Calculations on BiSc3Nb4(PO4)8(SO4)4 (P1) with an optimally tuned hybrid with spin-orbit coupling yield a calculated band gap Eg of 5.5 eV.